First-principles data

Crystal & System & Theory & Remark & IR intensity gained per cell (single-line equivalent at equal height) [km/mol] \\
\hline
clean GaAs(110) & gain peak (mostly the symmetric C-H stretch of CH3 bonded to N) in the infrared difference spectrum (after less before, reacting groups only, field normal to the surface, 20 cm-1 line width) of the step SiMe3(NMe2) → SiMe3* + NMe2*, 1.4 nm² supercell & r2SCAN+rVV10 & not checked against measurements; the product may have lower forms & 25 \\
clean (2 × 1) Si(001) surface & gain peak (mostly the Si-H stretch of SiH2 bonded to C and Si) in the infrared difference spectrum (after less before, reacting groups only, field normal to the surface, 20 cm-1 line width) of the step SiH3CH3(g) → SiH2CH3* + H* (at the two atoms of one dimer (bare Si and bare Si)), 2.4 nm² supercell & r2SCAN+rVV10 & not checked against measurements; the product may have lower forms & 14 \\